Relaxed structures from a DFT study of interstitial N at the threading edge (a-type) dislocation in GaN (P63mc)

They can include metastable forms and reference structures, such as a clean host or a free molecule. Learned potentials proposed many of the starting structures, and made any amorphous part.

The defect in the dipole's cell (Ga340N341, net moment 1 μB), relaxed in r2SCAN:
681
Lattice="27.1075 0 -0.0001 1.6682 27.6389 -0.0003 0 0 10.3674" pbc="T T T"
Ga 19.411 0.207 0.002
Ga 22.768 0.189 -0.001
Ga 16.019 0.372 0.005
Ga 12.629 0.558 0.003
Ga 5.882 0.683 0
Ga 9.246 0.706 0.001
Ga 17.791 2.97 -0.001
Ga 14.431 3.13 -0.001
Ga 7.572 3.462 -0.001
Ga 21.162 8.38 0
Ga 18.039 8.458 0
Ga 14.961 8.61 -0.001
Ga 22.722 11.143 0
Ga 19.652 11.197 0.003
Ga 16.628 11.363 0.001
Ga 21.201 13.922 0.004
Ga 18.205 14.115 0.004
Ga 15.222 14.327 0.002
Ga 12.239 14.537 0
Ga 19.775 16.84 0.013
Ga 16.81 17.09 0.01
Ga 13.802 17.273 0.006
Ga 10.746 17.389 0.002
Ga 18.496 19.835 0.024
Ga 15.451 20.005 0.011
Ga 12.348 20.124 0.005
Ga 9.211 20.175 0
Ga 17.358 22.661 0.014
Ga 14.088 22.816 0.005
Ga 10.839 22.901 0.001
Ga 22.728 25.068 0.011
Ga 19.275 25.255 0.016
Ga 15.889 25.435 0.006
Ga 9.226 25.632 0
Ga 12.542 25.583 0.002
Ga 21.38 19.453 0.118
Ga 20.614 22.514 0.087
N 21.162 8.385 1.949
N 24.299 8.393 1.947
N 18.038 8.467 1.95
N 27.416 8.501 1.944
N 14.954 8.627 1.947
N 3.349 8.717 1.939
N 11.947 8.843 1.933
N 6.183 9.127 1.896
N 9.133 9.218 1.884
N 19.658 11.211 1.944
N 22.721 11.153 1.94
N 25.78 11.225 1.936
N 1.677 11.438 1.935
N 16.636 11.384 1.946
N 13.645 11.589 1.94
N 4.608 11.759 1.924
N 7.646 11.929 1.918
N 10.708 11.856 1.922
N 21.207 13.938 1.935
N 24.243 13.935 1.925
N 18.218 14.139 1.946
N 27.227 14.157 1.929
N 3.08 14.447 1.93
N 15.233 14.35 1.945
N 6.114 14.627 1.93
N 12.251 14.558 1.937
N 9.197 14.661 1.933
N 22.74 16.607 1.906
N 19.787 16.875 1.949
N 25.689 16.851 1.913
N 1.536 17.159 1.929
N 4.57 17.343 1.935
N 13.808 17.29 1.947
N 7.655 17.42 1.939
N 10.749 17.401 1.942
N 24.122 19.505 1.863
N 27.009 19.862 1.919
N 2.951 20.045 1.934
N 6.068 20.149 1.942
N 9.21 20.177 1.947
N 24.758 22.395 1.935
N 28.136 22.647 1.94
N 4.326 22.808 1.948
N 19.416 0.179 1.971
N 22.765 0.155 1.968
N 16.016 0.349 1.969
N 26.163 0.286 1.962
N 2.473 0.477 1.962
N 12.628 0.53 1.968
N 5.879 0.66 1.969
N 9.243 0.686 1.971
N 17.793 2.948 1.964
N 21.11 2.881 1.962
N 24.427 2.905 1.961
N 0.688 3.031 1.961
N 14.429 3.105 1.964
N 4.106 3.228 1.967
N 11.025 3.3 1.969
N 7.569 3.451 1.981
N 19.505 5.64 1.958
N 22.759 5.613 1.956
N 16.239 5.743 1.96
N 26.031 5.667 1.957
N 2.246 5.813 1.961
N 12.924 5.917 1.963
N 5.658 6.083 1.974
N 9.51 6.193 1.971
N 16.815 17.111 1.952
N 21.427 19.589 1.999
N 18.483 19.85 1.96
N 15.442 20.014 1.954
N 12.345 20.129 1.95
N 20.576 22.489 1.974
N 17.329 22.649 1.969
N 14.076 22.807 1.961
N 7.59 22.892 1.953
N 10.835 22.891 1.957
N 22.738 25.018 1.983
N 19.26 25.243 1.978
N 26.203 25.17 1.962
N 2.523 25.381 1.956
N 15.881 25.413 1.968
N 5.895 25.546 1.959
N 9.223 25.613 1.963
N 12.538 25.565 1.965
Ga 19.44 2.031 2.593
Ga 22.768 2.01 2.591
Ga 26.135 2.128 2.591
Ga 16.075 2.184 2.594
Ga 2.434 2.314 2.594
Ga 12.687 2.371 2.596
Ga 5.869 2.514 2.598
Ga 9.273 2.545 2.598
Ga 21.125 4.725 2.592
Ga 24.404 4.748 2.591
Ga 17.848 4.791 2.592
Ga 0.616 4.866 2.591
Ga 14.536 4.941 2.592
Ga 4.003 5.061 2.598
Ga 11.149 5.14 2.595
Ga 7.545 5.31 2.636
Ga 19.575 7.481 2.594
Ga 22.734 7.452 2.593
Ga 25.894 7.505 2.592
Ga 1.913 7.637 2.594
Ga 16.439 7.581 2.594
Ga 13.353 7.737 2.594
Ga 4.949 7.851 2.596
Ga 10.363 7.944 2.591
Ga 21.174 10.218 2.594
Ga 24.271 10.225 2.591
Ga 18.097 10.305 2.596
Ga 27.346 10.335 2.59
Ga 15.07 10.47 2.594
Ga 3.25 10.556 2.588
Ga 12.081 10.679 2.588
Ga 6.169 10.926 2.589
Ga 9.164 10.996 2.586
Ga 19.661 13.037 2.595
Ga 22.725 12.974 2.59
Ga 25.793 13.047 2.586
Ga 16.662 13.226 2.595
Ga 1.685 13.275 2.584
Ga 13.676 13.431 2.591
Ga 4.644 13.574 2.587
Ga 7.664 13.726 2.589
Ga 10.7 13.662 2.591
Ga 21.197 15.745 2.59
Ga 24.273 15.737 2.58
Ga 18.232 15.978 2.597
Ga 27.253 15.986 2.578
Ga 15.256 16.194 2.596
Ga 3.105 16.275 2.584
Ga 6.132 16.444 2.588
Ga 12.25 16.383 2.594
Ga 9.198 16.478 2.591
Ga 22.724 18.38 2.559
Ga 19.884 18.724 2.61
Ga 25.664 18.666 2.56
Ga 1.485 18.992 2.58
Ga 16.913 18.957 2.6
Ga 13.863 19.124 2.596
Ga 4.538 19.171 2.585
Ga 7.647 19.247 2.589
Ga 10.767 19.229 2.592
Ga 23.402 21.115 2.638
Ga 26.571 21.65 2.57
Ga 18.952 21.666 2.568
Ga 15.663 21.842 2.588
Ga 2.731 21.864 2.577
Ga 5.982 21.977 2.584
Ga 9.213 22.008 2.589
Ga 12.434 21.96 2.591
Ga 20.921 24.227 2.592
Ga 24.511 24.239 2.583
Ga 17.525 24.476 2.587
Ga 27.975 24.47 2.581
Ga 4.249 24.639 2.584
Ga 14.174 24.641 2.592
Ga 7.574 24.727 2.588
Ga 10.869 24.727 2.591
Ga 22.748 26.899 2.592
Ga 26.158 27.019 2.588
Ga 19.341 27.067 2.592
Ga 2.473 27.215 2.588
Ga 15.95 27.248 2.594
Ga 5.878 27.387 2.59
Ga 12.575 27.409 2.593
Ga 9.234 27.46 2.593
Ga 7.685 8.429 2.718
N 21.126 4.739 4.55
N 24.404 4.766 4.549
N 0.613 4.891 4.55
N 19.578 7.48 4.541
N 22.734 7.454 4.54
N 25.889 7.505 4.537
N 1.9 7.631 4.533
N 16.45 7.575 4.539
N 13.379 7.722 4.532
N 4.924 7.829 4.525
N 10.407 7.914 4.518
N 7.698 8.138 4.515
N 21.173 10.209 4.536
N 24.275 10.217 4.533
N 18.093 10.29 4.537
N 27.355 10.321 4.53
N 15.067 10.45 4.536
N 3.264 10.536 4.527
N 12.078 10.659 4.527
N 6.19 10.879 4.508
N 9.155 10.958 4.502
N 19.651 13.019 4.533
N 22.727 12.961 4.527
N 25.809 13.03 4.522
N 16.65 13.203 4.537
N 1.707 13.252 4.524
N 13.664 13.409 4.534
N 4.666 13.548 4.52
N 10.689 13.639 4.522
N 7.669 13.704 4.517
N 21.191 15.721 4.522
N 24.288 15.718 4.507
N 18.22 15.951 4.539
N 27.272 15.963 4.515
N 15.248 16.172 4.54
N 3.122 16.254 4.523
N 6.141 16.429 4.526
N 12.242 16.365 4.535
N 9.197 16.463 4.529
N 22.755 18.346 4.478
N 25.678 18.64 4.484
N 16.914 18.935 4.549
N 1.487 18.975 4.521
N 13.862 19.11 4.545
N 4.54 19.161 4.53
N 7.647 19.241 4.535
N 10.766 19.221 4.54
N 23.391 21.189 4.539
N 26.567 21.663 4.535
N 2.728 21.872 4.539
N 5.981 21.985 4.543
N 9.213 22.014 4.546
N 27.976 24.499 4.547
N 4.249 24.663 4.548
N 22.771 2.033 4.555
N 19.44 2.054 4.558
N 16.077 2.211 4.557
N 26.138 2.16 4.553
N 2.436 2.35 4.556
N 12.688 2.4 4.561
N 5.871 2.539 4.567
N 9.272 2.567 4.568
N 17.852 4.806 4.551
N 14.545 4.958 4.551
N 4.002 5.09 4.559
N 11.156 5.163 4.559
N 7.556 5.322 4.592
N 19.853 18.673 4.55
N 18.91 21.645 4.554
N 15.662 21.84 4.555
N 12.436 21.963 4.55
N 20.947 24.293 4.568
N 24.528 24.268 4.555
N 17.525 24.501 4.562
N 7.575 24.746 4.551
N 10.87 24.743 4.554
N 14.174 24.659 4.557
N 22.752 26.922 4.566
N 19.346 27.102 4.56
N 26.164 27.054 4.555
N 2.477 27.251 4.552
N 15.95 27.278 4.56
N 5.881 27.416 4.556
N 12.573 27.433 4.56
N 9.235 27.482 4.559
Ga 24.117 19.491 5.131
Ga 24.771 22.412 5.141
Ga 19.415 0.205 5.187
Ga 22.768 0.183 5.181
Ga 26.168 0.323 5.181
Ga 16.015 0.377 5.19
Ga 2.477 0.513 5.182
Ga 12.628 0.559 5.187
Ga 5.882 0.683 5.183
Ga 9.246 0.706 5.185
Ga 21.11 2.901 5.182
Ga 24.429 2.93 5.181
Ga 17.792 2.97 5.183
Ga 0.689 3.063 5.181
Ga 14.431 3.131 5.183
Ga 4.108 3.263 5.182
Ga 11.026 3.332 5.182
Ga 7.572 3.462 5.183
Ga 19.507 5.649 5.181
Ga 22.757 5.623 5.181
Ga 26.027 5.68 5.178
Ga 2.241 5.828 5.175
Ga 16.244 5.751 5.178
Ga 12.932 5.925 5.172
Ga 5.662 6.104 5.171
Ga 9.503 6.229 5.166
Ga 21.162 8.38 5.184
Ga 24.298 8.389 5.182
Ga 18.039 8.458 5.184
Ga 27.414 8.491 5.182
Ga 14.961 8.61 5.183
Ga 3.347 8.697 5.182
Ga 11.961 8.819 5.179
Ga 6.224 9.07 5.165
Ga 9.116 9.164 5.157
Ga 22.722 11.142 5.184
Ga 19.652 11.197 5.187
Ga 25.79 11.211 5.181
Ga 1.692 11.417 5.178
Ga 16.628 11.364 5.186
Ga 13.639 11.566 5.182
Ga 4.634 11.729 5.175
Ga 10.695 11.828 5.176
Ga 7.653 11.904 5.174
Ga 21.201 13.919 5.187
Ga 24.254 13.918 5.18
Ga 18.206 14.116 5.19
Ga 27.248 14.135 5.174
Ga 15.222 14.327 5.186
Ga 3.104 14.423 5.176
Ga 12.239 14.536 5.184
Ga 6.127 14.61 5.178
Ga 9.195 14.645 5.18
Ga 22.745 16.589 5.177
Ga 19.778 16.831 5.201
Ga 25.703 16.831 5.166
Ga 1.551 17.136 5.173
Ga 16.809 17.09 5.194
Ga 4.581 17.328 5.179
Ga 13.802 17.272 5.19
Ga 7.659 17.411 5.182
Ga 10.746 17.389 5.186
Ga 18.494 19.832 5.215
Ga 26.999 19.844 5.164
Ga 2.947 20.038 5.176
Ga 15.451 20.002 5.196
Ga 6.067 20.147 5.18
Ga 12.348 20.124 5.189
Ga 9.212 20.175 5.184
Ga 17.324 22.667 5.199
Ga 28.137 22.665 5.169
Ga 4.326 22.825 5.177
Ga 14.082 22.817 5.189
Ga 7.591 22.904 5.181
Ga 10.838 22.901 5.185
Ga 22.743 25.049 5.193
Ga 26.208 25.209 5.178
Ga 19.253 25.279 5.202
Ga 2.525 25.415 5.179
Ga 15.883 25.438 5.19
Ga 5.898 25.571 5.181
Ga 9.225 25.633 5.184
Ga 12.54 25.584 5.186
Ga 21.425 19.379 5.288
Ga 20.424 22.599 5.307
N 22.766 0.155 7.15
N 26.162 0.285 7.145
N 2.473 0.477 7.146
N 17.793 2.947 7.148
N 21.11 2.881 7.146
N 24.427 2.905 7.145
N 0.688 3.031 7.145
N 14.429 3.104 7.148
N 19.505 5.64 7.142
N 22.758 5.613 7.14
N 16.239 5.743 7.144
N 26.031 5.667 7.141
N 2.246 5.813 7.145
N 12.924 5.917 7.146
N 21.162 8.385 7.133
N 24.299 8.393 7.13
N 18.038 8.468 7.134
N 27.416 8.501 7.128
N 14.955 8.629 7.131
N 3.35 8.716 7.122
N 11.947 8.843 7.117
N 6.183 9.126 7.08
N 9.134 9.218 7.068
N 19.659 11.214 7.127
N 22.721 11.155 7.123
N 25.78 11.225 7.12
N 1.678 11.437 7.119
N 16.638 11.389 7.13
N 13.646 11.59 7.124
N 4.608 11.759 7.107
N 7.646 11.929 7.102
N 10.709 11.856 7.106
N 21.208 13.942 7.118
N 24.242 13.937 7.109
N 18.226 14.153 7.13
N 27.229 14.154 7.112
N 3.081 14.447 7.114
N 15.236 14.353 7.129
N 6.114 14.627 7.114
N 12.253 14.559 7.121
N 9.198 14.661 7.116
N 22.737 16.615 7.091
N 25.695 16.843 7.096
N 19.811 16.909 7.134
N 16.823 17.115 7.135
N 1.537 17.158 7.113
N 4.572 17.343 7.118
N 13.812 17.291 7.131
N 7.657 17.42 7.122
N 10.751 17.401 7.126
N 24.148 19.466 7.053
N 21.495 19.687 7.136
N 18.503 19.858 7.145
N 27.016 19.861 7.101
N 2.955 20.046 7.117
N 15.453 20.014 7.138
N 6.07 20.149 7.125
N 12.349 20.129 7.134
N 9.213 20.177 7.13
N 24.74 22.386 7.119
N 20.602 22.478 7.145
N 28.128 22.644 7.129
N 4.324 22.808 7.133
N 14.08 22.806 7.145
N 7.59 22.892 7.137
N 10.837 22.89 7.141
N 26.199 25.164 7.146
N 2.521 25.379 7.14
N 5.895 25.546 7.143
N 9.223 25.613 7.146
N 12.539 25.564 7.149
N 19.416 0.177 7.155
N 16.018 0.345 7.152
N 12.628 0.529 7.152
N 5.879 0.66 7.152
N 9.243 0.685 7.155
N 4.106 3.228 7.15
N 11.025 3.3 7.152
N 7.569 3.451 7.164
N 5.658 6.083 7.157
N 9.51 6.193 7.155
N 17.339 22.649 7.152
N 22.742 25.018 7.164
N 19.265 25.236 7.16
N 15.882 25.412 7.151
Ga 23.305 21.094 7.582
Ga 25.686 18.655 7.745
Ga 26.552 21.643 7.741
Ga 19.44 2.031 7.777
Ga 22.769 2.01 7.774
Ga 26.134 2.127 7.774
Ga 16.075 2.182 7.779
Ga 2.434 2.314 7.777
Ga 12.688 2.371 7.78
Ga 5.868 2.514 7.782
Ga 9.274 2.545 7.782
Ga 21.125 4.724 7.775
Ga 24.404 4.748 7.774
Ga 17.848 4.791 7.776
Ga 0.616 4.866 7.775
Ga 14.537 4.94 7.776
Ga 4.003 5.06 7.782
Ga 11.15 5.14 7.779
Ga 7.544 5.31 7.82
Ga 19.575 7.481 7.778
Ga 22.734 7.453 7.776
Ga 25.894 7.505 7.776
Ga 1.913 7.636 7.777
Ga 16.439 7.582 7.778
Ga 13.353 7.738 7.777
Ga 4.949 7.85 7.78
Ga 10.364 7.944 7.775
Ga 21.174 10.219 7.778
Ga 24.271 10.226 7.775
Ga 18.098 10.306 7.78
Ga 27.346 10.335 7.774
Ga 15.072 10.473 7.778
Ga 3.25 10.555 7.772
Ga 12.082 10.679 7.772
Ga 6.17 10.926 7.772
Ga 9.164 10.997 7.77
Ga 19.662 13.04 7.78
Ga 22.724 12.975 7.774
Ga 25.792 13.048 7.77
Ga 16.667 13.233 7.779
Ga 1.686 13.273 7.768
Ga 13.679 13.432 7.775
Ga 4.645 13.574 7.771
Ga 7.664 13.726 7.773
Ga 10.701 13.662 7.774
Ga 21.199 15.747 7.78
Ga 24.275 15.739 7.765
Ga 18.247 15.995 7.783
Ga 27.257 15.98 7.761
Ga 15.262 16.196 7.78
Ga 3.107 16.275 7.768
Ga 6.133 16.444 7.772
Ga 12.253 16.383 7.778
Ga 9.2 16.478 7.775
Ga 22.749 18.378 7.757
Ga 19.92 18.765 7.799
Ga 1.49 18.993 7.762
Ga 16.925 18.958 7.788
Ga 13.869 19.125 7.78
Ga 4.54 19.171 7.769
Ga 7.649 19.247 7.773
Ga 10.769 19.229 7.776
Ga 18.948 21.664 7.791
Ga 15.666 21.842 7.78
Ga 2.727 21.863 7.759
Ga 5.981 21.977 7.768
Ga 9.214 22.008 7.773
Ga 12.436 21.96 7.776
Ga 20.939 24.243 7.788
Ga 24.509 24.231 7.761
Ga 17.524 24.477 7.779
Ga 27.972 24.468 7.763
Ga 4.248 24.638 7.768
Ga 14.175 24.64 7.777
Ga 7.574 24.727 7.772
Ga 10.87 24.727 7.775
Ga 22.751 26.902 7.775
Ga 26.157 27.017 7.768
Ga 19.343 27.064 7.783
Ga 2.473 27.214 7.772
Ga 15.95 27.247 7.78
Ga 5.877 27.387 7.774
Ga 12.575 27.409 7.778
Ga 9.234 27.459 7.776
Ga 7.686 8.429 7.901
N 23.387 21.227 9.619
N 22.772 2.037 9.739
N 19.439 2.056 9.741
N 16.077 2.209 9.741
N 26.139 2.162 9.736
N 2.436 2.35 9.74
N 12.688 2.399 9.744
N 21.126 4.74 9.733
N 17.851 4.806 9.734
N 24.404 4.767 9.732
N 0.613 4.891 9.733
N 14.545 4.958 9.735
N 4.002 5.09 9.743
N 11.156 5.163 9.743
N 19.578 7.48 9.725
N 22.734 7.455 9.724
N 25.889 7.506 9.721
N 1.9 7.631 9.716
N 16.45 7.575 9.723
N 13.379 7.722 9.716
N 4.924 7.829 9.709
N 10.407 7.914 9.702
N 7.698 8.139 9.699
N 21.173 10.209 9.719
N 24.275 10.217 9.716
N 18.093 10.29 9.721
N 27.355 10.322 9.714
N 15.067 10.45 9.719
N 3.264 10.536 9.711
N 12.078 10.659 9.711
N 6.19 10.879 9.692
N 9.155 10.958 9.685
N 19.651 13.019 9.717
N 22.726 12.962 9.711
N 25.807 13.033 9.706
N 16.65 13.202 9.72
N 1.707 13.253 9.708
N 13.664 13.409 9.718
N 4.665 13.548 9.704
N 10.689 13.64 9.706
N 7.669 13.705 9.701
N 21.19 15.723 9.706
N 24.28 15.723 9.691
N 18.219 15.947 9.721
N 27.272 15.963 9.698
N 15.247 16.171 9.724
N 3.121 16.255 9.707
N 6.14 16.429 9.71
N 12.242 16.365 9.718
N 9.197 16.464 9.713
N 22.727 18.366 9.668
N 25.68 18.638 9.67
N 19.844 18.659 9.719
N 16.91 18.934 9.732
N 1.483 18.977 9.705
N 13.862 19.111 9.728
N 4.537 19.161 9.714
N 7.646 19.241 9.719
N 10.765 19.221 9.723
N 26.534 21.659 9.715
N 15.669 21.843 9.742
N 2.719 21.871 9.722
N 5.978 21.985 9.726
N 9.213 22.014 9.73
N 12.437 21.964 9.735
N 24.525 24.287 9.738
N 17.529 24.502 9.747
N 27.972 24.498 9.73
N 4.247 24.662 9.732
N 7.574 24.745 9.734
N 10.87 24.743 9.738
N 14.176 24.659 9.741
N 22.755 26.936 9.748
N 19.346 27.096 9.747
N 26.166 27.062 9.736
N 2.476 27.25 9.736
N 15.95 27.277 9.744
N 5.88 27.415 9.739
N 12.573 27.432 9.744
N 9.235 27.482 9.742
N 5.871 2.539 9.751
N 9.272 2.567 9.752
N 7.556 5.322 9.776
N 18.928 21.652 9.752
N 20.953 24.315 9.75
N 22.045 21.232 9.992
Ga 6.224 9.07 10.349
Ga 9.116 9.164 10.341
Ga 24.114 19.449 10.323
Ga 24.815 22.469 10.348
Ga 28.131 22.665 10.35
Ga 26.17 0.327 10.365
Ga 2.477 0.513 10.366
Ga 21.11 2.902 10.366
Ga 24.429 2.932 10.364
Ga 0.69 3.064 10.364
Ga 4.108 3.263 10.366
Ga 11.026 3.332 10.365
Ga 19.506 5.649 10.365
Ga 22.758 5.624 10.364
Ga 26.028 5.681 10.362
Ga 2.241 5.828 10.359
Ga 16.244 5.751 10.362
Ga 12.932 5.925 10.355
Ga 5.662 6.104 10.355
Ga 9.503 6.229 10.35
Ga 24.298 8.389 10.366
Ga 27.414 8.492 10.365
Ga 3.347 8.698 10.365
Ga 11.961 8.819 10.362
Ga 25.789 11.212 10.365
Ga 1.692 11.417 10.362
Ga 13.639 11.566 10.365
Ga 4.634 11.73 10.358
Ga 10.695 11.828 10.36
Ga 7.653 11.904 10.358
Ga 24.251 13.922 10.363
Ga 27.247 14.135 10.359
Ga 3.103 14.423 10.36
Ga 6.127 14.61 10.362
Ga 9.195 14.645 10.364
Ga 22.736 16.607 10.361
Ga 25.702 16.822 10.352
Ga 1.55 17.136 10.357
Ga 4.58 17.329 10.363
Ga 7.659 17.411 10.365
Ga 26.996 19.842 10.355
Ga 2.945 20.038 10.361
Ga 6.066 20.147 10.364
Ga 4.322 22.824 10.36
Ga 7.59 22.904 10.365
Ga 26.213 25.225 10.364
Ga 2.525 25.415 10.363
Ga 5.898 25.57 10.365
